Computed values

| crystal | space group | functional | result |
|---|---|---|---|
| V₂Cu₃Au | Pm | GGA-PBEsol | Au–neighbour distance averaged over the 10 closest atoms 2.648 Å; Cu–neighbour distance averaged over the 10 closest atoms 2.609 Å |
| HfLi₂Au₂Hg | Cm | GGA-PBEsol | Au–neighbour distance averaged over the 10 closest atoms 2.858 Å; Li–neighbour distance averaged over the 10 closest atoms 2.854 Å |